Computed values

When NbW7 (#166) is calculated with r2SCAN+D3(BJ)+SOC, the density of states within about 0.4 eV of the Fermi level is 0.365 states/eV per atom. When the (11-20) surface of Cs2AgAuTe2 (P-6m2) (4.7 Å film) is calculated with HSE12, the calculated band gap is 2.79 eV.